formula  symmetry  functional  result
CsYbI3  Pnma  r2SCAN + spin-orbit coupling  spin-orbit-induced spin splitting in the valence band 0.00 meV; linear-in-k valence-band spin-splitting parameter 0.00 eV Å; spin splitting of the conduction band 0.00 meV; spin-splitting coefficient α_CB 0.00 eV Å
C15H13NO7S  P-1  r2SCAN + spin-orbit coupling  spin-orbit-induced spin splitting in the valence band 0.00 meV; linear-in-k valence-band spin-splitting parameter 0.00 eV Å; spin splitting of the conduction band 0.00 meV; spin-splitting coefficient α_CB 0.00 eV Å
BaSrMgF6  P-31c  r2SCAN + spin-orbit coupling  spin-orbit-induced spin splitting in the valence band 0.00 meV; linear-in-k valence-band spin-splitting parameter 0.00 eV Å; spin splitting of the conduction band 0.00 meV; spin-splitting coefficient α_CB 0.00 eV Å
Fr2Al2As2O7  Imm2  r2SCAN + spin-orbit coupling  spin-orbit-induced spin splitting in the valence band 18 meV; linear-in-k valence-band spin-splitting parameter 0.13 eV Å; spin splitting of the conduction band 0.00 meV
HBO2  P2_1/c  r2SCAN + spin-orbit coupling  spin-orbit-induced spin splitting in the valence band 0.00 meV; linear-in-k valence-band spin-splitting parameter 0.00 eV Å; spin splitting of the conduction band 0.00 meV; spin-splitting coefficient α_CB 0.00 eV Å
C12H9Cl4NO2  P-1  r2SCAN + spin-orbit coupling  spin-orbit-induced spin splitting in the valence band 0.00 meV; linear-in-k valence-band spin-splitting parameter 0.00 eV Å; spin splitting of the conduction band 0.00 meV; spin-splitting coefficient α_CB 0.00 eV Å
CsPdHBr6  P-1  r2SCAN + spin-orbit coupling  spin-orbit-induced spin splitting in the valence band 0.00 meV; linear-in-k valence-band spin-splitting parameter 0.00 eV Å; spin splitting of the conduction band 0.00 meV; spin-splitting coefficient α_CB 0.00 eV Å
RbKAs2O6  C2/c  r2SCAN + spin-orbit coupling  spin-orbit-induced spin splitting in the valence band 0.00 meV; linear-in-k valence-band spin-splitting parameter 0.00 eV Å; spin splitting of the conduction band 0.00 meV; spin-splitting coefficient α_CB 0.00 eV Å